First-principles data

Calculations on a sheet of Bi3SbTe6 (Cm) (3-layer-thick film) with rVV10 yield a cleavage energy E_cl of 0.4 J m-2. Calculations on ordered Bi2Sn0.5Ge1.5O7 (R-3m) with PBE (remark: doubtful: the cell and its end members may not have kept one structure) yield an energy relative to the composition-weighted average of Bi2Sn2O7 and Bi2Ge2O7 in their Fd-3m forms of 0.057 meV/atom.